MnTa₃Se₆ (No. 182); r2SCAN+rVV10; density 8.69 g/cm³; energy above competing phases -7 meV/atom; cohesive energy 5.43 eV/atom; states at Fermi level 0.31 per eV per atom
ZnAl₂GeAs₄ (No. 121); r2SCAN+rVV10; net moment 0.0 μB per atom
CaSbAsO6 (P312); G0W0 with spin-orbit coupling; calculated band gap 6.0 eV
Li₂Ba₂AgAsTe₂ (No. 194); r2SCANh; net moment 0.0 μB per atom